First-principles data

LC-ωPBE-D3(BJ)/SMD//B3LYP-D4 run on the aqueous cleavage of the Ge-S bond of GeH2(OH)-SGeH3 (a cluster model of GeS2) by HF, 3 further explicit waters, etchant at 1 mol/L, associative path (remark: this method missed its lab check) finished: largest free energy barrier at 25 °C measured from the reactants or any preceding minimum = 71.4 kJ/mol, log10 of the per-bond transition state theory rate in s⁻¹ at 25 °C in 1 M etchant = 0.3
r2SCAN-D4/SMD//B3LYP-D4 run on the aqueous cleavage of the Si-O bond of Si(OSiH3)3-OSiH3 (a cluster model of SiO2) by HF, 3 further explicit waters, etchant at 1 mol/L, associative path (remark: this method missed its lab check) finished: largest free energy barrier at 25 °C measured from the reactants or any preceding minimum = 60.2 kJ/mol, log10 of the per-bond transition state theory rate in s⁻¹ at 25 °C in 1 M etchant = 2.3
LC-ωPBE-D3(BJ)/SMD//B3LYP-D4 run on OH⁻-induced splitting of SiH₂(GeH₃)-GeH₃ (SiGe model cluster) at its Si–Ge bond under aqueous conditions, 3 additional explicit water molecules, 1 M etchant, associative mechanism (remark: this method missed its lab check; ωB97M-V's barriers for Ge and SiGe are far above those from measured etch rates) finished: largest free energy barrier at 25 °C measured from the reactants or any preceding minimum = 58.8 kJ/mol, log10 of the per-bond transition state theory rate in s⁻¹ at 25 °C in 1 M etchant = 2.5
r2SCAN-D4/SMD//B3LYP-D4 run on cleavage of the Ge–H bond in the Ge(SiH₃)₂F–H cluster model of SiGe by HF₂⁻ in aqueous solution, associative alternative to the lowest reaction path identified, at 1 M etchant with 3 more explicit waters (remark: this method missed its lab check; rough, as a constrained structure stands in for a saddle; ωB97M-V's barriers for Ge and SiGe are far above those from measured etch rates) finished: largest free energy barrier at 25 °C measured from the reactants or any preceding minimum = 101.8 kJ/mol